compound & symmetry & theory & result \\
\hline
MnFe$_{2}$ZnN & No. 123 & PET-OMat-S (machine-learned potential) & G$_{VRH}$ 59.61 GPa; modulus of elasticity (Hill average) 148.4 GPa; C11 214.7 GPa; C12 64.37 GPa; C13 42.06 GPa; C33 160.2 GPa \\
MgCdSn$_{2}$As$_{4}$ & No. 82 & PET-OMat-S (machine-learned potential) & G$_{VRH}$ 21.09 GPa; modulus of elasticity (Hill average) 54.71 GPa; C11 62.75 GPa; C12 35.87 GPa; C13 36.31 GPa; C33 61.63 GPa \\
chalcopyrite MgSnSb$_{2}$ & - & PET-OMAD-S (machine-learned potential) & G$_{VRH}$ 19.22 GPa; modulus of elasticity (Hill average) 50.14 GPa; C11 61.61 GPa; C12 35.09 GPa; C13 33.58 GPa; C33 56.94 GPa \\
La2ScIn3Te6 & Cm & DFT-PBEsol & G$_{VRH}$ 14.48 GPa; modulus of elasticity (Hill average) 37.62 GPa; highest Γ-point phonon frequency of the simulation cell 189.7 cm^-1; mixing energy relative to ScInTe$_{2}$ and LaInTe$_{2}$ in the R3m structure 12.92 meV per atom; Hill-averaged Poisson ratio 0.299; longitudinal acoustic velocity (polycrystalline average) 2.922 km/s \\